Simulation summary

rev-vdW-DF2 gives Tl4Ga4SSe7 (Pm) a shortest S–neighbor distance in the first coordination shell of 2.612 Å and a longest S bond length in the first coordination shell of 2.612 Å.